Formula; Symmetry; Case; Theory; Remark; Result; experiment
YNb₂Pd₉; I4/mmm, #139; -; HSE06; -; DOS within ~0.4 eV of E_F 0.286 states/eV per atom; -
AgAu₅Ge₂; Amm2, #38; -; r²SCAN; -; DOS within ~0.4 eV of E_F 0.302 states/eV per atom; -
Mn3Si; Fm-3m; -; PBEsol; doubtful; "DOS within ~0.4 eV of E_F 0.963 states/eV per atom; degree of spin polarisation around E_F 65.54 %; maximum local spin moment 2.242 μ_B"; ordered moment 0.19 μB (DO3, for Mn, A,C site)
L12 Fe₃Ga; Pm-3m, #221; point defect Ag_Ga, 1 of 8 replaced; HSE06; -; "DOS within ~0.4 eV of E_F 0.467 states/eV per atom; degree of spin polarisation around E_F -43.51 %; net spin magnetic moment per cell 69.77 μ_B; maximum local spin moment 3.133 μ_B"; -
SnPt4Se10; P-3m1; S substituting for Se (site 5 of 5), 2.5% S; r2SCAN+D3(BJ); doubtful: differences from other cells or methods may come from unequal k-meshes, smearings or other settings; DOS within ~0.4 eV of E_F 0.148 states/eV per atom; -
TiTa₂Nb₃Ru₆; I4mm, #107; point defect V_Ta× (next to 1 Nb, 8 Ru, 4 Ta and 1 Ti), supercell of 24 atoms; PBEsol; doubtful: the average over energy may be far from the value at the Fermi level itself, and can even change the other way; DOS within ~0.4 eV of E_F 0.717 states/eV per atom; -
Ti₂MoPd; P4/mmm, #123; -; r2SCAN+rVV10; -; DOS within ~0.4 eV of E_F 0.691 states/eV per atom; -
MnCo₂Sn; Fm-3m, #225; point defect Pt_Co, 1 of 16 replaced; PBEsol; -; "DOS within ~0.4 eV of E_F 0.411 states/eV per atom; degree of spin polarisation around E_F 43.98 %; maximum local spin moment 3.222 μ_B"; -
Nb₈Fe₂PdSb₄; C2, #5; -; r2SCAN+SOC; -; DOS within ~0.4 eV of E_F 0.711 states/eV per atom; -
BaPtCu; P-6m2, #187; point defect Au_Pt, 1 of 8 replaced; r2SCAN+rVV10; -; DOS within ~0.4 eV of E_F 0.386 states/eV per atom; -
Mg₂Sc₂Ag₃; R-3m, #166; point defect W_Sc, 1 of 8 replaced; r2SCAN-L; -; DOS within ~0.4 eV of E_F 0.659 states/eV per atom; -
InAl5N4P2; Cm; Ge substituting for Al (site 3 of 5), 1 in 15; LDA; -; DOS within ~0.4 eV of E_F 0.058 states/eV per atom; -
Sn₃Ge₃Si; P1, #1; -; LDA; -; DOS within ~0.4 eV of E_F 0.099 states/eV per atom; -
Ta₃V₇Ge₆; P-62m, #189; point defect v_V× (8-fold site), supercell of 32 atoms; PBEsol; -; DOS within ~0.4 eV of E_F 0.770 states/eV per atom; -
HfPdAgIn; F-43m, #216; point defect Cd_In, 1 of 8 replaced; MS0; -; DOS within ~0.4 eV of E_F 0.411 states/eV per atom; -
nickel; Fm-3m, #225; point defect Bᵢ×, supercell of 27 atoms; PBEsol; -; "DOS within ~0.4 eV of E_F 1.484 states/eV per atom; degree of spin polarisation around E_F -57.03 %; net spin magnetic moment per cell 13.66 μ_B; maximum local spin moment 0.609 μ_B"; -
Sc₃ZrSb₂; P-4m2, #115; -; vdW-DF3-opt2; -; DOS within ~0.4 eV of E_F 0.884 states/eV per atom; -
CaAgZnSi2; I-4m2; neutral Ag interstitial, 25-atom cell; r²SCAN; -; DOS within ~0.4 eV of E_F 0.164 states/eV per atom; -
nickel aluminum oxide; I4₁/amd, #141; point defect Cr_Al, 1 of 8 replaced; PBEsol; -; "DOS within ~0.4 eV of E_F 0.535 states/eV per atom; degree of spin polarisation around E_F -60.86 %"; -
Y₂Au₃Ga₄Al; C222, #21; point defect Zn_Ga (site 3 of 3), 1 of 12 replaced; PBEsol; -; DOS within ~0.4 eV of E_F 0.393 states/eV per atom; -
NiCuAl₂; Fm-3m, #225; point defect Zn_Cu, 1 of 8 replaced; r²SCAN; -; DOS within ~0.4 eV of E_F 0.218 states/eV per atom; -
ZrNbCN; Pmm2, #25; -; r²SCAN; -; DOS within ~0.4 eV of E_F 0.317 states/eV per atom; -
GeSiCSn; Pm, #6; point defect V_Ge× (next to 1 Si and 3 Sn), supercell of 32 atoms; r²SCAN; -; DOS within ~0.4 eV of E_F 0.130 states/eV per atom; -
HfTa₃Mn₈; P3m1, #156; point defect Co_Mn (site 4 of 4), 12.5% Co substitution; r²SCAN; doubtful: the cells may be in different spin or electronic states, so their differences needn't come from the stated change; "DOS within ~0.4 eV of E_F 0.761 states/eV per atom; degree of spin polarisation around E_F 20.53 %; net spin magnetic moment per cell 11.88 μ_B"; -
rock salt gallium(II) telluride; Fm-3m, #225; -; LDA; doubtful; DOS within ~0.4 eV of E_F 0.465 states/eV per atom; -
Mg3Zn8Al; R3m; Ca substituting for Mg (next to 1 Al, 3 Mg and 12 Zn), 16.7% Ca; r2SCAN+D4; -; DOS within ~0.4 eV of E_F 0.299 states/eV per atom; -
Pt₅PdTe₉S₃; Cm, #8; -; r2SCAN+D3(BJ); -; "DOS within ~0.4 eV of E_F 0.292 states/eV per atom; excess enthalpy over a mechanical mixture of C2/m Pt₅PdS₁₂ and C2/m Pt₅PdTe₁₂ 40.66 meV/atom"; -
Zr₂TiNb₃N₆; P3m1, #156; point defect V_Zr× (site 2 of 2), supercell of 48 atoms; HSE06; -; DOS within ~0.4 eV of E_F 0.277 states/eV per atom; -
ScFe₂Pt₉; P4/mmm, #123; point defect V_Pt× (site 1 of 4), supercell of 24 atoms; r²SCAN; not the ground state; "DOS within ~0.4 eV of E_F 0.703 states/eV per atom; degree of spin polarisation around E_F -13.20 %; net spin magnetic moment per cell 19.16 μ_B; maximum local spin moment 3.611 μ_B"; -
MgNi₄As₂; P4₂/mnm, #136; point defect V_As×, supercell of 28 atoms; PBEsol; -; DOS within ~0.4 eV of E_F 0.634 states/eV per atom; -
Ni₃In; P6₃/mmc, #194; -; WC; -; "DOS within ~0.4 eV of E_F 1.217 states/eV per atom; degree of spin polarisation around E_F -16.21 %; maximum local spin moment 0.155 μ_B"; -
LiIrBi₂O₆; R3, #146; point defect V_O× (next to 1 Ir), supercell of 30 atoms; LDA; -; DOS within ~0.4 eV of E_F 0.467 states/eV per atom; -